Simulation summary

1. clean Ru(0001), Br atom (bonded to Si) of intact adsorbed SiBr4, 0.99 nm⁻² coverage: r²SCAN ΔSCF on r²SCAN+rVV10 geometries (remark: not checked against measurements; at best metastable, as a reacted form is lower) Br 3d5/2 BE shift, initial-state part (adsorbate-free surface WF added, reference: Br bonded to Si in gas-phase SiBr4) 1.10 eV
2. indium gallium oxide (amorphous, 1 In per 1 Ga), In atom (neighbours O at 2.03, 2.04, 2.06 and 2.11 Å; nearest metal In at 3.24 Å; 2.44 Å from the defect) at an O vacancy (charge +2; the missing O was bonded to 1 In and 2 Ga; nearest metals In at 2.4 Å, Ga at 2.9 Å, In at 3.3 Å, Ga at 3.4 Å and Ga at 3.5 Å): HSE06 on r²SCAN geometries (remark: such values missed their lab check, which had only other elements; a learned potential made the glass; includes a lasting rearrangement of the glass) ¹¹⁵In C_Q -317 MHz, quadrupole asymmetry parameter η 0.31
3. amorphous Ga-Zn oxide (Ga:Zn = 1:2), O atom (bonded to 1 Ga and 3 Zn; 3.53 Å from the defect) at an O vacancy holding two H (charge +2; as one H on metal and a hydroxyl; the missing O was bonded to 1 Ga and 3 Zn; nearest metals Zn at 1.7 Å, Zn at 2.0 Å, Zn at 2.9 Å, Ga at 3.0 Å and Zn at 3.1 Å): HSE06 on r²SCAN geometries (remark: such values missed their lab check; a learned potential made the glass; includes a lasting rearrangement of the glass; the sign means little, as η is near 1) ¹⁷O quadrupole coupling constant (C_Q) -2.04 MHz
4. Ir(111), with a quarter layer of O in fcc hollows (2×2), Cl atom (bonded to Ir of the surface) of reacted WOCl4 (split into Cl3OW (on Ir and O) and Cl (on Ir)), coverage 0.98 per nm²: r²SCAN ΔSCF on r²SCAN+rVV10 geometries (remark: not checked against measurements; other products may be lower) ΔBE(Cl 2p3/2) vs. Cl bonded to W in WOCl4(g) (adsorbate-free surface work function Φ added) -3.48 eV, Cl 2p3/2 BE shift, initial-state part (adsorbate-free surface WF added, reference: Cl bonded to W in gas-phase WOCl4) -0.80 eV, electronic relaxation part of the work-function-corrected chlorine 2p3/2 XPS shift vs. Cl attached to W in WOCl4 vapour (Φ of the adsorbate-free surface added) -2.68 eV
5. layered hexagonal (held flat) AlN with Mg on 16.7% of the cation sites and Hf on 16.7% of the cation sites, clamped to the wurtzite phase's (0001) plane at -3% biaxial strain, one quasi-random Al32Mg8Hf8N48 cell: r2SCAN (remark: not checked against measurements) ΔE relative to the wurtzite film 488.2 meV per formula unit
6. substitutional fluorine impurity (F_O) in an amorphous oxide of In and Zn in the atomic ratio 1:2, at an O site originally bonded to Zn at 1.95 Å, In at 2.15 Å, In at 2.23 Å, Zn at 2.46 Å, In at 2.48 Å, Fermi level at the conduction band minimum, against ½F2 and ½O2: DD-PBE0 (remark: a learned potential made the glass; not checked against measurements; one site in one model) formation energy of the defect in the +1 charge state -1.57 eV
7. zinc-blende GaAs, B–As complex (B_Ga–As_Ga), ground-state structure at each charge state q: HSE06 (+2/+1) thermodynamic transition level above the valence band edge 0.37 eV, pressure coefficient of ε(+2/+1) − E_V 5 meV/GPa, pressure coefficient of the (+2/+1) transition level relative to the conduction band, as depth below the CBM 112 meV/GPa
8. amorphous In-Zn oxide (In:Zn = 5:1), In atom (neighbours O at 2.07, 2.14, 2.16 and 2.33 Å; H at 1.81 Å; nearest metal Zn at 3.30 Å; 1.81 Å from the defect) at an O vacancy holding two H (charge +2; as one H on metal and a hydroxyl; the missing O was bonded to 3 In; nearest metals In at 1.9 Å, In at 2.2 Å, In at 2.7 Å, In at 3.1 Å and In at 3.3 Å): HSE06 on r²SCAN geometries (remark: such values missed their lab check, which had only other elements; a learned potential made the glass) ¹¹⁵In C_Q 161 MHz, quadrupole asymmetry parameter η 0.20
9. V_O + S near the interface of o-Hf0.5Zr0.5O2(100) on amorphous SiO2, in o-Hf0.5Zr0.5O2, 0.7 Å away from interface 1: HSE06 (remark: one site in one model) net spin magnetic moment in charge state +4 0.00 μ_B, nearest-neighbor distance of the S atom, to O, charge state +4 1.567 Å, partial charge of the sulfur atom from intrinsic atomic orbitals, charge state +4 0.91 e
10. vacancy on an O site near the interface of SiO2 with polar-face 4H-SiC (structure model 3), 1.1 Å deep in amorphous SiO2 measured from interface 1, SiO2 on the (0001) Si face of 4H-SiC, site bonded to 2 Si atoms: HSE06 (remark: one site in one model) net spin magnetic moment in charge state +2 0.00 μ_B, shortest distance between Si atoms on opposite sides of the vacancy, charge state +2 4.37 Å
11. In-Ga-Zn oxide (amorphous, 2:3:1 metal atomic ratio), Zn atom (bonded to 4 O; 2.70 Å from the defect) at an O vacancy (charge +2; the missing O was bonded to 2 Ga and 1 Zn; nearest metals Ga at 2.0 Å, Zn at 2.1 Å, Zn at 2.7 Å, Ga at 3.2 Å and Ga at 3.2 Å): HSE06 on r²SCAN geometries (remark: such values missed their lab check; a learned potential made the glass; includes a lasting rearrangement of the glass) ⁶⁷Zn C_Q 30.0 MHz
12. hydroxylated hexagonal La2O3(0001), with 10.0 OH per nm², reaction O-Zr(NEtMe)3* + H2O → O-Zr(NEtMe)2(OH)* + HNEtMe (co-reactant's ligand exchange; following O-H* + Zr(NEtMe)4 → O-Zr(NEtMe)3* + HNEtMe; the grafted Zr is bonded to one O and one OH of the surface), 1.20 nm² cell: ωB97M-V//r²SCAN+rVV10 (remark: not checked against measurements) reactant adsorption energy (negative if bound) -0.75 eV, energy change on going from the separated reactants to the separated products -0.21 eV, E(adsorbed products) − E(separated reactants), before desorption -1.47 eV, energy required to desorb the gaseous product 1.26 eV
13. substitutional B on a threefold-coordinated Ge site with three Ge neighbors near the HfO2/Ge(001) interface, bottom interface Ge(001)/HfO2, no. 2, 0.6 Å on the Ge side: HSE06 (remark: one site in one model; this method missed its lab check) (0/-1) charge transition level above the Ge VBM 0.58 eV
14. bilayer of GaSe-type In2SSe (S-In-In-Se from the bottom) on InSe midway between AbbA BaaB and AbbA CbbC stacking, registry given bottom first, anions in caps, strained to a shared lattice constant a: r²SCAN+rVV10 (remark: not checked against measurements) stacking energy relative to AbbA BaaB 20.48 meV per unit cell, vertical separation between the closest atomic planes of neighboring layers 3.203 Å, electrostatic potential jump from the vacuum below to the vacuum above 143.6 mV
15. clean Cu(110), surface Cu atom (bonded to 7 Cu, and to Al of the adsorbate; level with the adsorbate-free surface's top heavy atom; one of 2 alike) beside the adsorbed product of the step AlMe3 → AlMe2* + Me*, 0.93 nm⁻² coverage: PBEsol ΔSCF on r²SCAN+rVV10 geometries (remark: its lab check passed, but had no case like this; the product may have lower forms) E_B(Cu 2p3/2) (E_F = 0, calibrated to one experimental line) 932.61 eV, Cu 2p3/2 core-level shift with respect to the substrate line -0.21 eV
16. monoclinic HfO2 (P21/c), interstitial Rh, charge 0, spin 1/2, about C1 symmetry, nucleus: O with 3 Hf at 2.07 to 2.15 Å and 1 Rh at 2.30 Å, 2.3 Å from the atom with the most spin: DD-PBE0 on HSE06 geometries (remark: this charge is never the stable one) isotropic part of the ¹⁷O hyperfine tensor -43.1 MHz, ¹⁷O dipolar hyperfine coupling T (A∥ = a_iso + 2T) -11.4 MHz, electric quadrupole interaction constant eQV_zz/h of O-17 -1.69 MHz, N↑ − N↓ in the atom's Voronoi cell 0.070 electrons
17. wurtzite AlN (P63mc), Fe substitutional on Al (Fe_Al), charge 0, spin 5/2, about C3v symmetry, nucleus: Al with 4 N at 1.88 to 1.90 Å, 3.09 Å from the atom with the most spin, mean of 3 alike: HSE06 (remark: the isotropic part lacks core polarization) isotropic hyperfine parameter a for ²⁷Al 1.66 MHz, ²⁷Al anisotropic hyperfine constant b (A∥ = a + 2b) 0.69 MHz
18. In-Ga-Zn oxide (amorphous, 5:1:3 metal atomic ratio), O atom (bonded to 2 In, 1 Ga and 1 Zn; 2.54 Å from the defect) at an O vacancy (charge +2; the missing O was bonded to 2 In and 2 Zn; nearest metals In at 2.3 Å, In at 2.5 Å, Zn at 2.5 Å, Zn at 2.7 Å and Zn at 2.8 Å): r2SCAN (remark: not checked against measurements; a learned potential made the glass; includes a lasting rearrangement of the glass; without the cell's charged background, about 0.2 eV higher per unit of positive charge; with the core hole its sign may differ) O 1s BE shift (initial state only) vs. mean O BE of the defect-free film 0.64 eV, ΔE_B(O 1s, initial state) with respect to the same site in the defect-free cell 0.26 eV
19. α-Al2O3 (R-3c), Ge–Cl complex (Ge_Al–Cl_O), ground-state structure at each charge state q: r2SCAN (remark: not checked against measurements) relaxation volume at charge -2, Fermi level at the top of the valence band 30.8 Å³, relaxation volume for q = -2, E_F at the CBM 14.9 Å³, slope of defect formation energy vs. (001) biaxial tensile strain, charge state -2, Fermi level at VBM -999 meV/%, rate of change of the formation energy with uniaxial-stress tensile strain along [100], q = -2, Fermi energy at the valence band edge, lowest value over orientations -388 meV/%, max. dE_f/dε over orientations (uniaxial stress ∥ [100], tensile ε > 0, q = -2, E_F = E_VBM) -304 meV/%
20. Ga2O3 in the amorphous state, O atom (bonded to 3 Ga at 1.81 to 1.95 Å), melt-quench model no. 5, without defects: LAK on r²SCAN geometries (remark: such values missed their lab check; a learned potential made the glass) ¹⁷O quadrupole coupling constant (C_Q) 3.73 MHz
21. ZnO (P63mc), wurtzite structure, in tension along [10-11], other stresses relaxed: r2SCAN true tensile stress at 15% strain 18.8 GPa, true tensile stress at 17.5% strain 21.4 GPa, true tensile stress at 18.8% strain 22.1 GPa, true tensile stress at 20% strain 22.6 GPa, true tensile stress at 20.6% strain 22.3 GPa
22. O vacancy close to the In0.5Ga0.5As(110)/Al2O3 interface, 0.8 Å into the amorphous Al2O3 from interface 2, the lower (110) face of In0.5Ga0.5As against Al2O3, at a site bonded to 2 Al + 1 Ga: HISS (remark: one site in one model; one charge is only metastable; includes a wider rearrangement of the stack; the same calculation in HSE06 missed its lab check) defect transition level (0/-1) above E_V of In0.5Ga0.5As 0.91 eV
23. β-Si3N4 (P63/m), B on Si's site next to O on N's site, on the N site with 3 Si neighbours at a mean 1.74 Å, net spin 1 μB at charge -1 and 0 μB at charge -2, in a metastable form at charge -1: DD-r²SCAN (remark: one charge is never the lowest (negative U); the pair isn't bound at some charges; such values missed their lab check) FWHM at 0 K of the luminescence from hole capture by a centre of charge -2 0.81 eV
24. RuO4* dissociation into RuO3* and O* on Al-terminated RuAl(100) with 16.7 preadsorbed H atoms per nm², 1.07 nm² surface supercell: optB88-vdW//rev-vdW-DF2 (remark: the same calculation in rev-vdW-DF2 missed its lab check on clean surfaces' barriers; the saddle has no imaginary mode on a rigid slab; the surface itself rearranges; the layer rearranges into a higher form than its reference, and a lower one may exist) transition-state level on the energy profile, with the gas-phase reactant as zero -6.84 eV, E_TS(covered) − E_TS(clean), both relative to the gas phase 0.74 eV